First-principles data

PET-OMAD-S (machine-learned potential) gives ordered In0.5Ga0.5P0.5As0.5 (space group P3m1) a lowest zone-center optical phonon frequency (negative if imaginary) of 48.21 cm^-1.
GGA-PBEsol gives CdHgS2 (space group R3m) a cell length a of 4.144 Å, a c lattice constant of 20.25 Å, a theoretical density of 6.237 g/cm^3 and an average nearest-neighbor distance of 2.529 Å.
GGA-PBEsol gives GeSi2 (space group Imm2) (+1.6% biaxial strain in the (001) plane) (remark: without LO-TO splitting) an ω_max(Γ) of 469 cm^-1.
PBE+U gives Mg3MnSi2O8 (space group P21/c) a V/N of 11.0 Å³/atom.